Computed values

## SnGeSi2O8 [Cmmm]
RPBE+D3 results
conduction-band effective mass: 0.28 m0

## monoclinic Y3Sc2InN6 [P2/m, #10]
DFT-PBEsol results
conduction-band effective mass: 0.23 m0

## tetragonal CdSc2S4 [I-4, #82], with the lattice vectors of CdAl2S4
WC results
conduction-band effective mass: 1.98 m0

## orthorhombic ordered Si0.5Ge0.5 [Pmm2, #25], -1.5% (001) biaxial strain
DFT-PBE results
remark: doubtful: the gap is so narrow that the bands may be inverted
conduction-band effective mass: 0.33 m0